Calculated properties

Formula  Symmetry  System  Functional  Remark  Result  experiment
hexagonal As1 La1  P63/mmc  starting from the NiAs-type structure  MACE-MPA-0 (machine-learned potential)  -  shear modulus (Hill average) 35.20 GPa; Young's modulus (Hill average) 89.17 GPa; energy relative to the rocksalt structure 198.2 meV/atom  -
Pb2HfTiO6  Amm2  -  SevenNet-0 (machine-learned potential)  -  shear modulus (Hill average) 34.11 GPa; Young's modulus (Hill average) 92.66 GPa  -
trigonal S3 Se3 Sn2 Ti1  P3m1  -  PET-OMat-S+D3(BJ) (machine-learned potential)  -  shear modulus (Hill average) 20.61 GPa; Young's modulus (Hill average) 52.79 GPa; elastic constant C11 110.6 GPa; elastic constant C12 39.48 GPa; elastic constant C13 16.35 GPa; elastic constant C33 43.24 GPa  -
trigonal Co2 Cu1 W1  P3m1  -  EAM (force field)  -  shear modulus (Hill average) 23.38 GPa; Young's modulus (Hill average) 66.02 GPa; elastic constant C11 159.4 GPa; elastic constant C12 143.2 GPa; elastic constant C13 71.54 GPa; elastic constant C33 234.6 GPa  -
orthorhombic Si4 Ti1 V1  F222  -  PET-OMat-S (machine-learned potential)  -  shear modulus (Hill average) 119.8 GPa; Young's modulus (Hill average) 286.5 GPa  -
orthorhombic Al1 Ga1 In2 Sb4  Pmm2  -  r2SCAN+D3(BJ)  -  shear modulus (Hill average) 27.15 GPa; Young's modulus (Hill average) 69.24 GPa; Poisson's ratio (Hill average) 0.275; Vickers hardness (empirical estimate) 4.100 GPa; longitudinal speed of sound in a polycrystal 4.047 km/s  -
cubic B1 Bi1 Sc3  Pm-3m  -  PET-OMat-S (machine-learned potential)  -  shear modulus (Hill average) 62.31 GPa; Young's modulus (Hill average) 147.4 GPa; elastic constant C11 182.6 GPa; elastic constant C12 25.01 GPa; elastic constant C44 53.23 GPa; Poisson's ratio (Hill average) 0.183  -
RuPdGe2  P21  -  MACE-MPA-0 (machine-learned potential)  -  shear modulus (Hill average) 53.68 GPa; Young's modulus (Hill average) 140.7 GPa  -
tetragonal Cs2 Ga1 I6 Li1  P4/mmm  -  SevenNet-l3i5 (machine-learned potential)  -  shear modulus (Hill average) 5.88 GPa; Young's modulus (Hill average) 15.46 GPa; elastic constant C11 24.54 GPa; elastic constant C12 9.84 GPa; elastic constant C13 9.15 GPa; elastic constant C33 19.92 GPa  -
hexagonal Mo1 S8 Sn1 W2  P-6m2  -  GFN1-xTB (tight binding)  doubtful: it relaxed to a cell whose proportions differ from the given one's by over 8%  shear modulus (Hill average) 26.76 GPa; Young's modulus (Hill average) 71.00 GPa; elastic constant C11 192.5 GPa; elastic constant C12 47.79 GPa; elastic constant C13 19.40 GPa  -
Cd2HgTe3  I-4m2  -  PBE  -  shear modulus (Hill average) 13.33 GPa; Young's modulus (Hill average) 35.53 GPa; elastic constant C11 56.95 GPa; elastic constant C12 19.64 GPa; elastic constant C13 29.79 GPa; elastic constant C33 45.68 GPa  -
CdHg4S5  I-4m2  -  PBE  -  shear modulus (Hill average) 15.92 GPa; Young's modulus (Hill average) 43.25 GPa; elastic constant C11 78.37 GPa; elastic constant C12 29.73 GPa; elastic constant C13 45.18 GPa; elastic constant C33 61.71 GPa  -
Y5InN6  P2/m  -  PET-MAD-S 1.6 (machine-learned potential)  -  shear modulus (Hill average) 102.0 GPa; Young's modulus (Hill average) 251.2 GPa; Poisson's ratio (Hill average) 0.232; longitudinal speed of sound in a polycrystal 6.870 km/s; transverse speed of sound in a polycrystal 4.059 km/s; elastic Debye temperature 550.5 K  -
cubic GeSe  -  -  PBEsol  -  shear modulus (Hill average) 50.42 GPa; Young's modulus (Hill average) 121.1 GPa; elastic constant C11 190.5 GPa; elastic constant C12 6.02 GPa; elastic constant C44 32.84 GPa; Poisson's ratio (Hill average) 0.201  -
TaVCN  P-6  -  PET-OMat-S (machine-learned potential)  -  shear modulus (Hill average) 131.2 GPa; Young's modulus (Hill average) 340.2 GPa; elastic constant C11 423.4 GPa; elastic constant C12 227.4 GPa; elastic constant C13 150.3 GPa; elastic constant C33 607.0 GPa  -
wurtzite SiGe  P63mc  -  r²SCAN  -  shear modulus (Hill average) 63.90 GPa; Young's modulus (Hill average) 153.2 GPa; energy relative to the Imm2 structure 20.13 meV/atom; Poisson's ratio (Hill average) 0.199; Vickers hardness (empirical estimate) 9.649 GPa  -
RuBi2  Pnnm  -  PET-MAD-S 1.6 (machine-learned potential)  -  shear modulus (Hill average) 61.35 GPa; Young's modulus (Hill average) 153.2 GPa; Poisson's ratio (Hill average) 0.248; longitudinal speed of sound in a polycrystal 3.915 km/s; transverse speed of sound in a polycrystal 2.265 km/s; elastic Debye temperature 259.4 K  -
trigonal Al2 C1 N1 Zr4  P-3m1  -  PET-MAD-S 1.6 (machine-learned potential)  -  shear modulus (Hill average) 97.17 GPa; Young's modulus (Hill average) 231.1 GPa; elastic constant C11 258.1 GPa; elastic constant C12 57.12 GPa; elastic constant C13 65.72 GPa; elastic constant C33 223.8 GPa  -
trigonal Ge2 Pb1 Se3  P-3m1  -  PET-MAD-S 1.6 (machine-learned potential)  -  shear modulus (Hill average) 32.20 GPa; Young's modulus (Hill average) 80.92 GPa; elastic constant C11 96.06 GPa; elastic constant C12 27.69 GPa; elastic constant C13 41.81 GPa; elastic constant C33 83.91 GPa  -
orthorhombic La1 Li1 P2 Pb1  Pmmm  -  PET-OMat-S (machine-learned potential)  -  shear modulus (Hill average) 18.23 GPa; Young's modulus (Hill average) 49.40 GPa; Poisson's ratio (Hill average) 0.355; longitudinal speed of sound in a polycrystal 3.620 km/s; transverse speed of sound in a polycrystal 1.715 km/s; elastic Debye temperature 204.3 K  -
orthorhombic Ga1 In1 N1 Sb1  Pmm2  -  MACE-MPA-0 (machine-learned potential)  doubtful: it relaxed to a cell whose proportions differ from the given one's by over 8%  shear modulus (Hill average) 13.36 GPa; Young's modulus (Hill average) 37.19 GPa  -
monoclinic Hf1 N4 Sr2 Ti1  C2/m  -  SevenNet-l3i5 (machine-learned potential)  -  shear modulus (Hill average) 92.42 GPa; Young's modulus (Hill average) 226.6 GPa  -
cubic Br3 Cs1 Pb1  Pm-3m  cell parameters taken from CsPbI3  PBEsol  -  shear modulus (Hill average) 5.68 GPa; Young's modulus (Hill average) 13.62 GPa; elastic constant C11 19.30 GPa; elastic constant C12 1.65 GPa; elastic constant C44 4.20 GPa  unstrained Br3 Cs1 Pb1 (Pnma): Young's modulus 15.8 GPa
orthorhombic Si5 Sn1  Imm2  cell parameters taken from GeSi5  GFN1-xTB (tight binding)  -  shear modulus (Hill average) 38.59 GPa; Young's modulus (Hill average) 102.9 GPa  -